Calculated properties

When Ag2GeTe2S (space group Cmc21) is calculated with rev-vdW-DF2, the lowest optical-branch frequency at the BZ center (negative for an imaginary mode) is 18.40 cm-1. We ran r2SCAN+rVV10 on monoclinic ordered Zr0.5Ti0.5F2 (space group #6) (remark: doubtful: it includes the strain energy of another functional's geometry) and found that its enthalpy of mixing ΔH_mix from the R3m end members TiF2 and ZrF2 is 16.92 meV atom⁻¹. We ran r2SCAN on GaSb (shear strain of +1.2% between the [001] and [110] directions) and found that its strain energy per atom is 0.564 meV atom⁻¹ and its shearing stress (τ) is 0.524 GPa. When cubic TiPdPb (space group #216) is calculated with PBEsol, the E_form is -0.33 eV per atom. When tetragonal NaScO2 (space group #122) is calculated with HISS (remark: without LO-TO splitting), the highest Γ-point phonon frequency is 708 cm-1. When orthorhombic ordered SnPbS0.5SeTe0.5 (space group #25) is calculated with PBEsol (remark: without LO-TO splitting), the highest Γ-point phonon frequency is 182 cm-1. When orthorhombic K2Na2TiTe4 (space group #21) is calculated with HSE06 (remark: without LO-TO splitting), the highest Γ-point phonon frequency is 292 cm-1. We ran HSE06 on cubic In4SbN3 (space group #221) (remark: doubtful: it includes the strain energy of another functional's geometry) and found that its E_form is 1.02 eV per atom. When orthorhombic BaTiMnP2O (space group #47) is calculated with r2SCAN (remark: without LO-TO splitting), the highest Γ-point phonon frequency is 500 cm-1. We ran HSE06 on orthorhombic Y3GaSe2 (space group #71) (biaxial ε∥ = +1%, (001) plane) and found that its volume per atom is 24.8 Å3/atom. When V2S3Se (space group Pm) is calculated with HSE06, the average DOS within approximately ±0.2 eV of the Fermi level is 0.111 states/eV per atom, the spin polarization near EF is 73.79 % and the largest local spin magnetic moment μ_spin is 1.304 μB. When orthorhombic B3AlN3As (space group #38) (pressure: 1.5 GPa) is calculated with AM05, the average DOS within approximately ±0.2 eV of the Fermi level is 0.106 states/eV per atom.